SiHCl3* → SiCl3* + H* step on Si-terminated CoSi2(111) at a CH2CHCH2 precoverage of 6.3 nm⁻², periodic surface cell of 1.12 square nanometres / harmonic transition-state theory on RPBE//rev-vdW-DF2 (remark: the surface itself rearranges; the barrier may be too high, as the path starts above the reactants' lowest state; the layer rearranges into a higher form than its reference, and a lower one may exist; the search may have missed a lower arrangement of the layer; the barrier may be too low, as DFT didn't follow the whole path; may be too fast, as any rise to the separated fragments isn't counted; the reactant is unbound in this method, so this means little) / decadic logarithm of the forward rate coefficient in s⁻¹ at 200 °C -17.5 / decadic logarithm of the forward rate coefficient in s⁻¹ at 300 °C -12.3 / decadic logarithm of the forward rate coefficient in s⁻¹ at 400 °C -8.6
uncoated W2N(001) in the tetragonal β-Mo2N structure type, ordered monolayer of the phosphonic acid C12H27O3P (R-PO(OH)2 → RPO3H* + ½ H2, R = dodecyl), 3.64 × 10¹⁴ molecules/cm², 2 per cell / rev-vdW-DF2 (remark: this kind of calculation missed its lab check; such changes were mostly too negative) / change in work function after coating (Δφ) -1.96 eV
Ga dangling bond with three N back-bonds and added OH near the SiO2 interface on the polar faces of GaN, 0.6 Å into the GaN from its (0001) gallium-face interface with SiO2 (interface 1) / r2SCAN (remark: one site in one model; shallow levels aren't counted; a lower structure may be missing; the passivant also bonds to other atoms) / defect charge q stable over the whole GaN bandgap 0.00 e
V_O + F near the interface of m-HfO2(001) on amorphous SiO2, 1.5 Å from interface 1, on the monoclinic HfO2 side / HSE06 (remark: one site in one model; not checked against measurements) / binding energy (positive if bound) relative to interstitial F 3.4 Å into the monoclinic HfO2 (Fermi level at the CBM of monoclinic HfO2) 1.82 eV
interstitial O near the Si(111)/SiO2 interface, 0.4 Å into the Si from interface 2, bonded to 2 Si at charge 0, Fermi level at the VBM of Si, against O2 molecules / HISS (remark: one site in one model; not checked against measurements) / formation energy, charge state 0 -3.85 eV
single Nb adatom at a close-packed step of fcc Co(100) / r2SCAN+rVV10 (remark: this method missed its lab check on barriers; the adatom is metastable, as it's lower once it enters or rearranges the surface) / terrace hopping barrier, upper terrace 0.423 eV / activation energy for adatom hopping along the foot of the step 0.222 eV / activation energy for hopping down over the step edge, starting at the upper edge 0.851 eV / EES (hopping), descent saddle relative to terrace saddle 0.450 eV / step-descent barrier by exchange, from the upper step edge 0.446 eV / additional step-edge barrier for exchange descent, taken as descent saddle energy minus terrace saddle energy 0.044 eV
adlayer of atomic F on Al-terminated D023-ZrAl3(110), periodic surface cell of 1.47 square nanometres / r2SCAN+rVV10//rev-vdW-DF2 (remark: not checked against measurements) / average formation energy per adsorbed species at 0.7 per square nanometre, relative to F2 in the gas phase -4.82 eV / average formation energy per adsorbed species at 2.0 per square nanometre, relative to F2 in the gas phase -4.83 eV
reaction NbBr5* + H* -> NbBr4* + HBr* on silicon-terminated NbSi2(10-12) precovered with 9.8 H/nm², periodic surface cell of 1.53 square nanometres / rev-vdW-DF2 (remark: this method missed its lab check on clean surfaces' barriers; the surface itself rearranges; the layer rearranges into a higher form than its reference, and a lower one may exist; it may split as it lands; the barrier may be too high, as the path starts above the reactants' lowest state; the saddle has no imaginary mode on a rigid slab) / activation barrier from reactants adsorbed at infinite separation 1.79 eV
the aqueous cleavage of the Ge-Ge bond of Ge(GeH3)(OH)2-GeH3 (a cluster model of germanium) by HF2⁻, 2 further explicit waters, etchant at 1 mol/L, direct path with no adduct / ωB97M-V/SMD//B3LYP-D4 (remark: this method missed its lab check) / ΔG(separated reactants → reactant complex) at 25 °C 18.4 kJ mol⁻¹ / Gibbs free energy change from the isolated reactants to the first transition state, where the germanium–fluorine bond forms and the germanium–germanium bond breaks, at 25 °C 113.2 kJ mol⁻¹ / ΔG(separated reactants → intermediate) at 25 °C, with the bond cleaved and a new substituent on the central atom 104.9 kJ mol⁻¹ / G_rel of the 2nd TS (3 H transfers, T = 25 °C, zero at isolated reactants) 124.8 kJ mol⁻¹ / G(product complex) − G(separated reactants) at 25 °C -10.4 kJ mol⁻¹
zirconium oxide (ZrO2) in Pca2_1, polar orthorhombic structure with a > c > b, pulled along [001], all other stress components relaxed to zero / r2SCAN / transverse strain ε_[100] under an applied tensile strain of 1% -0.2 % / transverse strain ε_[100] under an applied tensile strain of 2.5% -0.4 % / transverse strain ε_[100] under an applied tensile strain of 5% -0.8 % / transverse strain ε_[100] under an applied tensile strain of 6.2% -0.9 % / transverse strain ε_[100] under an applied tensile strain of 7.5% -0.9 % / transverse strain ε_[100] under an applied tensile strain of 7.9% -1.0 %
[Hg(NO3)2(H2O)4]⁰(aq), octahedral, singlet, ligand bound by 2 O; ligand, in any protonation state: nitrate / B3LYP-D4/C-PCM with 12 explicit outer waters / average Hg–O bond distance to the ligand 2.686 angstrom / ⟨r(Hg–OH2)⟩ 2.353 angstrom / number of hydrogen bonds donated to outer-sphere water molecules 8 / number of hydrogen bonds donated to the solute by outer-shell water molecules 7
amorphous GaZnO_x (Ga/Zn = 1/2), H atom (neighbours Ga at 1.64 Å (which has 4 O), Zn at 1.73 Å (4 O); nearest O at 2.48 and 2.54 Å) at an O vacancy with one H 2.9 Å away (charge 0; as H on metal; the missing O was bonded to 1 Ga and 3 Zn; the metals nearest to the vacant site are Zn at 1.7 Å, Zn at 1.9 Å, Ga at 3.4 Å, Zn at 3.4 Å and Ga at 3.6 Å) / r2SCAN (remark: not checked against measurements; a learned potential made the glass; this form is never the stable one in HSE06) / one-third of the trace of the ¹H hyperfine tensor 11.8 MHz / principal hyperfine parameter Aii of ¹H (smallest in magnitude) 10.0 MHz / ¹H hyperfine interaction along the principal axis of second-strongest coupling 10.3 MHz / A_max(¹H) (hyperfine principal value of largest magnitude) 15.2 MHz